{"compound": "TeZn", "space_group": "F-43m", "system": "sheared along [-1-12] on (111), cell otherwise free to relax", "method": "r²SCAN", "Zn-Te bond length (most elongated bond of this type) under a shear strain of 0% [Å]": 2.648, "Zn-Te bond length (most elongated bond of this type) under a shear strain of 1.4% [Å]": 2.648, "Zn-Te bond length (most elongated bond of this type) under a shear strain of 3.5% [Å]": 2.650, "Zn-Te bond length (most elongated bond of this type) under a shear strain of 7% [Å]": 2.654, "Zn-Te bond length (most elongated bond of this type) under a shear strain of 10.5% [Å]": 2.663, "Zn-Te bond length (most elongated bond of this type) under a shear strain of 14% [Å]": 2.676}
{"compound": "the reaction AlI4* → AlI3* + I* on Al-terminated D023-ZrAl3(110)", "method": "RPBE//rev-vdW-DF2", "remark": "no saddle, as the path falls straight to the products", "maximum energy along the proposed reaction path, relative to the adsorbed reactant [eV]": 0.40}
{"compound": "elementary step CH2CHCC* + O* → CHCHCC* + OH* on Rh(100)", "method": "r2SCAN+rVV10//rev-vdW-DF2", "remark": "the same calculation in rev-vdW-DF2 missed its lab check", "transition-state energy relative to the separately adsorbed reactants [eV]": 1.51}
{"compound": "CdTe (F-43m) with Cu on 3.12% of the Cd sites (4.5×10²⁰ cm⁻³)", "system": "periodic array of neutral dopants, at the undoped r2SCAN+rVV10 lattice, no spin-orbit coupling", "method": "r²SCAN", "remark": "not checked against measurements", "E_VBM − E_F (pristine host, rigid bands, equal hole concentration) [eV]": 0.126, "rigid-band DOS at E_F of the host at the same p-type carrier concentration [per eV per cm³]": 5.4e+21}
{"compound": "aqueous equilibrium [Sn(SO4)(H2O)3] + SO4²⁻ ⇌ [Sn(SO4)2(H2O)2]²⁻ + H2O", "system": "ligand, in any protonation state: sulfate", "method": "r2SCAN-D4/SMD//B3LYP-D4 with 12 explicit outer waters", "remark": "the same calculation in ωB97M-V/SMD missed its lab check; the method's mean absolute error on like measurements is 2.9 log units", "base-10 logarithm of the binding constant K at 25 °C": -0.4}
{"compound": "4H-SiC", "space_group": "P63mc", "system": "As on Si's site next to C on Si's site, 4H polytype, charge +1, on the Si site with 4 C at 1.88 to 1.89 Å", "method": "r²SCAN", "net Bader charge of one carbon atom located 3.0 Å from the centre of the defect [e]": -1.98, "net Bader charge of one carbon atom located 3.3 Å from the centre of the defect [e]": -2.23, "net Bader charge of one silicon atom located 3.4 Å from the centre of the defect [e]": 2.70, "average Bader charge of 3 Si atoms 4.0 Å from the defect center [e]": 2.71, "net Bader charge of one silicon atom located 4.5 Å from the centre of the defect [e]": 2.71}
{"compound": "gaseous C2HF3", "system": "name: trifluoroethylene", "method": "G0W0@ωB97X-D3(BJ)//ωB97X-D3(BJ)", "BE of occupied level 7 (levels counted from the highest, degeneracies grouped) [eV]": 18.8, "BE of occupied level 8 (levels counted from the highest, degeneracies grouped) [eV]": 20.0}
{"compound": "organosilicate glass (SiCOH) with one methyl group to three Si (modelled as Si30C10O55H30)", "system": "reaction Si-CH3 + HBr → Si-Br + CH4 of one molecule with one Si-CH3 bond, at one 1.83 Å bond picked as typical, with the attacked Si bonded to 3 O and 1 C, and the leaving C to 3 H and 1 Si at angles of 109°, 111° and 112° to the bond", "method": "rev-vdW-DF2 on r2SCAN+rVV10 geometries", "remark": "not checked against measurements; the glass is a bond-switching model", "insertion energy of the intact molecule from the gas phase to a site beside the bond in the empty glass [eV]": -0.19}
{"compound": "one adsorbed Cu atom on an Re(0001) substrate", "method": "r2SCAN+rVV10", "remark": "this method missed its lab check on barriers", "hopping diffusion barrier E_hop along the lowest-barrier direction [eV]": 0.194}
{"compound": "gallium-doped tetragonal ZrO2 (space group P42/nmc) with Ga on 6.25% of its cation sites and compensating vacancies on 1.56% of its O sites", "system": "epitaxially strained to the (111) plane of the polar phase at +2% biaxial strain, in its own lowest-energy orientation, single Zr30Ga2O63 SQS", "method": "r2SCAN+rVV10", "remark": "this method missed its lab check; the tetragonal cell is distorted, and is tetragonal only on average", "energy relative to the polar orthorhombic Pca2_1 film [meV per formula unit]": -2.3}
{"compound": "amorphous mixed oxide of indium, gallium and zinc in the atomic proportions 1:3:6", "system": "Ga atom (bonded to 4 O; 3.46 Å from the defect) at an O vacancy (charge +2; the missing O was bonded to 1 Ga and 3 Zn; nearest metals Ga at 2.0 Å, Zn at 2.1 Å, Zn at 2.7 Å, Zn at 2.8 Å and Ga at 3.4 Å)", "method": "r²SCAN", "remark": "not checked against measurements; a learned potential made the glass; without the cell's charged background, about 0.2 eV higher per unit of positive charge; with the core hole its sign may differ", "initial-state Ga 1s core-level binding energy shift relative to the Ga average in the defect-free film [eV]": -0.01, "initial-state gallium 1s core-electron binding energy minus that of the same atom without the defect [eV]": -0.03}
{"compound": "HfZrO4", "space_group": "P-1", "system": "Mn on Hf's site, an ordered alloy", "method": "r2SCAN with HSE06 band edges", "remark": "such peaks were too low in GaN; this method missed its lab check on levels", "PL band maximum ħω_max for radiative capture of a VBM hole in charge state -2 [eV]": 1.83}
{"compound": "AuAl2", "space_group": "Fm-3m", "system": "free-standing 1.7 nm thick (110) film, 8 atomic layers", "method": "r²SCAN", "relaxed interlayer spacing d_1,2 (layers numbered from the top) [Å]": 2.103, "relaxed interlayer spacing d_2,3 (layers numbered from the top) [Å]": 2.122, "relaxed interlayer spacing d_3,4 (layers numbered from the top) [Å]": 2.117}
{"compound": "hydroxyl-terminated monoclinic HfO2(-111) with 2.3 terminal and 2.3 bridged OH per nm²", "system": "band of the antisymmetric Si-C stretch of CH3 bonded to Si (mixed with the rock of CH3 bonded to Si; 2 modes per cell) at the reacting site after the step O-H* + SiMe3Cl → O-SiMe3* + HCl, 1.3 nm² surface cell", "method": "GGA-PBEsol", "remark": "not checked against measurements; the product may have lower forms; rough, from few k-points", "in-plane IR intensity per cell (x + y) [km/mol]": 4.0}
{"compound": "outward transport of oxygen atoms at the NbSi2 (10-12) facet terminated by silicon", "system": "oxygen overlayer of 9.8 atoms/nm² (10 per cell), most loosely bound atom migrating from its most stable interstitial site in the top 2.15 Å to its most stable adsorption site, others left adsorbed", "method": "RPBE on rescaled rev-vdW-DF2 geometries", "remark": "not checked against measurements; the layer reconstructs the surface, and other reconstructions may be lower; metastable, as a structure with another adatom moved lies lower; the saddle leads to a state with another adatom moved; not the effective barrier, as the route passes a lower minimum that would trap the atom", "E_TS − E_IS without zero-point energy [eV]": 1.77}
{"compound": "amorphous In-Ga oxide (In:Ga = 3:1)", "system": "O atom (bonded to 3 In at 2.01 to 2.20 Å), defect-free, quenched sample 5", "method": "LAK on r2SCAN geometries", "remark": "such values missed their lab check; a learned potential made the glass", "¹⁷O NMR quadrupolar coupling parameter C_Q [MHz]": 4.31}
{"compound": "H adatom on the stepped Ru(10-15) surface", "system": "weakest-bound H at 9.9 atoms/nm² (10/cell), most stable site, others still adsorbed", "method": "rev-vdW-DF2", "vibrational wavenumber of H in the frozen host (lowest of its three modes) [cm⁻¹]": 726, "middle of the three vibrational frequencies of H (host atoms fixed) [cm⁻¹]": 738, "highest of the three vibrational frequencies of H (host atoms fixed) [cm⁻¹]": 1150}
{"compound": "Ti5Si3", "space_group": "P63/mcm", "system": "Fe on Ti's site, the lowest of the inequivalent sites, rich limits set by the pure elements or spontaneous vacancies, ignoring other compounds", "method": "PBEsol on r2SCAN geometries", "remark": "not checked against measurements", "Fe impurity formation energy in the Ti-rich limit, referenced to bulk Fe [eV]": 0.61, "Fe impurity formation energy in the Si-rich limit, referenced to bulk Fe [eV]": -0.74}
{"compound": "zinc-blende SeZn", "system": "Al–vacancy complex (Al_{Zn}–Vac_{Zn}), charge -1, Cs symmetry, atom: the defect's Al, with 4 Se as neighbours", "method": "r²SCAN", "maximum eigenvalue of the atom's 3×3 on-site Hessian block (all other atoms frozen) [eV/Å²]": 12.1, "self-force constant along the middle principal axis with the rest of the lattice frozen [eV/Å²]": 9.39, "on-site force constant along the softest direction (all other atoms fixed) [eV/Å²]": 9.35}
{"compound": "dissociation of adsorbed SiH3CH3 into adsorbed SiH2CH3 and H on the Si-terminated C54-TiSi2(111) surface precovered with 1.7 C6H6/nm²", "system": "supercell area of 1.82 nm²", "method": "RPBE//rev-vdW-DF2", "remark": "an adsorbed state may be short-lived; the reactant is unbound in this method, so this means little", "E_TS − E_IS, with the adsorbed reactant as initial state [eV]": 0.14}
{"compound": "reaction CoH* + H* → Co* + H2* on Co/Si-terminated CoSi2(110)", "method": "harmonic transition-state theory on r2SCAN+rVV10//rev-vdW-DF2", "remark": "the same calculation in rev-vdW-DF2 missed its lab check on barriers; only an estimate, as no saddle converged", "log10 k_fwd (s⁻¹ per site, unit coverages) at 200 °C": 9.0, "log10 k_fwd (s⁻¹ per site, unit coverages) at 300 °C": 9.7, "log10 k_fwd (s⁻¹ per site, unit coverages) at 400 °C": 10.3, "base-10 logarithm of the per-site reverse rate constant in s⁻¹ at 300 °C and unit coverages": 10.9}
{"compound": "thermal ALD of Mo2N by sequential MoCl4 and then (CH3)3CNH2 exposures on Mo/N-terminated β-phase Mo2N(001)", "system": "doses: 10 Pa for 2 s then 100 Pa for 10 s, with 5 s purges", "method": "a mean-field microkinetic model on RPBE//rev-vdW-DF2 (worse than guessing on published processes)", "remark": "this model missed its lab check; the model lacks some of a nitride's states, so a lack of growth may be false; no growth of Mo2N, with solid MoCl2 favoured; that may be false, as this functional puts deposition too far uphill", "net growth per cycle of molybdenum at a deposition temperature of 300 °C [atoms/nm²]": 0.00, "net growth per cycle of nitrogen at a deposition temperature of 300 °C [atoms/nm²]": 0.00}
{"compound": "H2 on O/Ir(211) at an O precoverage of 9.1 atoms/nm²", "system": "supercell area of 1.09 nm²", "method": "rev-vdW-DF2", "remark": "this method missed its lab check on clean surfaces; a pose with a barely broken bond is lower; an adsorbed state may be short-lived; the layer has a lower arrangement that the search missed; the search may have missed a lower arrangement of the layer", "E_ad (negative = bound) [eV]": -0.09}
{"compound": "antipolar orthorhombic HfO2 (Pbca) with 6.25% of the cations replaced by Y and 3.12% of the anions by H", "system": "cell and ions relaxed to zero stress, single Hf30Y2O62H2 SQS cell", "method": "LDA", "remark": "not checked against measurements", "shortest axis of the pseudocubic unit cell [Å]": 4.962, "length of the middle pseudocubic axis [Å]": 5.021, "length of the longest pseudocubic cell edge [Å]": 5.185}